Calculated properties

B2GP-PLYP-D3(BJ)//ωB97X-D3(BJ) gives the electron-induced loss of a singly charged bromine cation from gas-phase CClBr leaving neutral CCl and 2 free electrons (remark: this method's mean absolute error is over its lab check's limit) a thermochemical threshold energy at 0 K of 14.21 eV.